{"formula": "Ga3AlS6", "sg": "Cm", "case": "(010) surface, 3.7 Å film", "xc": "PBE+D3", "EA [eV]": 4.07}
{"formula": "Al6P2NAs3", "sg": "P31m", "case": "Er substituting for Al (site 1 of 3), 1 in 18", "xc": "MACE-MPA-0+D3(BJ) (machine-learned potential)", "ΔE_sub [eV]": -0.56}
{"formula": "WVS2Te2", "sg": "P3m1", "xc": "rSCAN", "electronic density of states near the Fermi level (within about 0.4 eV) [states/eV per atom]": 0.246, "DOS spin polarization near EF [%]": -30.26, "highest spin moment of any atom [Bohr magnetons]": 0.926}
{"formula": "TaWMo(010) surface", "sg": "Fmm2", "case": "4.6 Å thick film", "xc": "EAM (force field)", "specific surface energy [J/m2]": 2.24}
{"formula": "K₅Ca₂P₃", "sg": "I4/mmm", "xc": "GGA-PBEsol", "hole conductivity effective mass (directional harmonic mean) [m₀]": 0.661}
{"formula": "InAlN₂", "sg": "P3m1", "case": "Si substitutional on N (site 2 of 6), 1 of 18 replaced", "xc": "GGA-PBEsol", "remark": "doubtful: the moment doesn't fit the electron count, so bands are partly filled on this k-mesh", "total spin moment per cell [Bohr magnetons]": 1.123, "highest spin moment of any atom [Bohr magnetons]": 0.207}
{"formula": "MnCuCdAl(110) surface", "sg": "P4mm", "case": "8.0 Å thick film", "xc": "GGA-PBEsol", "calculated bandgap energy [eV]": 0.00}
{"formula": "BaAg₂SnS₄(010) surface", "sg": "I222", "case": "3.6 Å thick film", "xc": "GGA-PBEsol", "EA [eV]": 3.81}